Calculated properties

With DFT (PBEsol), we obtain for IrCuAl2 (Cmme) (-2.4% uniaxial strain along [010]) a density of electronic states g(E) within roughly 0.2 eV on either side of the Fermi level of 0.088 states/eV per atom, a strain energy E_s of 7.384 meV atom⁻¹ and a stress along the uniaxial loading direction (positive for tension) of -7.443 GPa.
Calculations on VMnFeMg (F-43m) with PBEsol+SOC (remark: doubtful) yield a density of electronic states g(E) within roughly 0.2 eV on either side of the Fermi level of 0.897 states/eV per atom, a maximum atom-resolved spin moment of 1.898 μ_B and a largest single-atom μ_orb (magnitude) of 0.047 μ_B.
Calculations on Ni2PdMoGe2 (P4mm, #99) with rMS-RPBEl yield a density of electronic states g(E) within roughly 0.2 eV on either side of the Fermi level of 0.826 states/eV per atom.
Calculations on Zn6W (Fm-3m, #225) with WC yield a density of electronic states g(E) within roughly 0.2 eV on either side of the Fermi level of 0.566 states/eV per atom.
Calculations on SnCuAgY (F-43m, #216) with DFT (LDA) yield a density of electronic states g(E) within roughly 0.2 eV on either side of the Fermi level of 0.286 states/eV per atom.
With AM05, we obtain for HfScSrBaO6 (F-43m, #216) a density of electronic states g(E) within roughly 0.2 eV on either side of the Fermi level of 0.648 states/eV per atom.
With DFT (PBEsol), we obtain for CrSO6 (P4/mmm) a density of electronic states g(E) within roughly 0.2 eV on either side of the Fermi level of 0.534 states/eV per atom, a spin polarisation near the Fermi level of 2.13 % and a maximum atom-resolved spin moment of 0.565 μ_B.
Calculations on GaPt6Ge (I-42m, #121) with DFT (r2SCAN) yield a density of electronic states g(E) within roughly 0.2 eV on either side of the Fermi level of 0.528 states/eV per atom.
With PBEsol+SOC, we obtain for CoNi (Pmma) (at 5 GPa) a density of electronic states g(E) within roughly 0.2 eV on either side of the Fermi level of 1.047 states/eV per atom, a maximum atom-resolved spin moment of 1.673 μ_B and a largest single-atom μ_orb (magnitude) of 0.070 μ_B. When CoNi (Fm-3m) at ambient pressure is measured, the ordered moment is 1.8 μB (for Co, neutron diffraction).
With hybrid DFT (HSE06), we obtain for MnRbTe2 (I-4m2, #119) a density of electronic states g(E) within roughly 0.2 eV on either side of the Fermi level of 0.230 states/eV per atom, a spin polarisation near the Fermi level of 100 % and a maximum atom-resolved spin moment of 4.283 μ_B.
With hybrid DFT (HSE06), we obtain for Au2PtAl3 (P4/mmm, #123) a density of electronic states g(E) within roughly 0.2 eV on either side of the Fermi level of 0.232 states/eV per atom.
Calculations on Co2AlSi2 (P-3m1) (+3.38% shear strain between [1-100] and [11-20]) with MS-B86bl yield a density of electronic states g(E) within roughly 0.2 eV on either side of the Fermi level of 0.291 states/eV per atom.
With WC, we obtain for CuIrRuNb (Pmmm, #47) (+2.4% biaxial strain in the (001) plane, other dimensions held) a density of electronic states g(E) within roughly 0.2 eV on either side of the Fermi level of 0.959 states/eV per atom and a Fermi velocity averaged over the Fermi surface of 2.784 10⁵ m/s.
Calculations on Ta5W4Al (P4/mmm) with rMS-RPBEl yield a density of electronic states g(E) within roughly 0.2 eV on either side of the Fermi level of 0.505 states/eV per atom.
With SCAN, we obtain for Pt3Sc2Ca (P4/mmm, #123) a density of electronic states g(E) within roughly 0.2 eV on either side of the Fermi level of 0.525 states/eV per atom.
Calculations on IrSc2Mg (P4/mmm, #123) (-0.5% biaxial strain in the (110) plane) with vdW-DF-C09 yield a density of electronic states g(E) within roughly 0.2 eV on either side of the Fermi level of 0.617 states/eV per atom, a Fermi velocity averaged over the Fermi surface of 3.871 10⁵ m/s, a strain energy E_s of 0.381 meV atom⁻¹ and an avg. in-plane stress (+ = tension) of -0.553 GPa.